{"compound": "MgAg2SiSe4", "space_group": "Pmn21", "method": "DFT-LDA", "calculated Eg^dir [eV]": 0.673}